First-principles data

| Compound | Symmetry | Case | Theory | Result |
|---|---|---|---|---|
| CsPdC2N2Br | No. 139 | at 8 GPa | HSE06 hybrid DFT | calculated VBM–CBM gap 1.77 eV |
| PbMg2ZnTe4 | No. 25 | - | DFT-LDA | mean atomic volume 34.1 Å3/atom |
| AsBi3Se2Te4 | No. 44 | - | GFN1-xTB (tight binding) | mean atomic volume 26.1 Å3/atom |
| Ti2HfMoC4 | No. 12 | - | HSE06 hybrid DFT | calculated VBM–CBM gap 0.00 eV |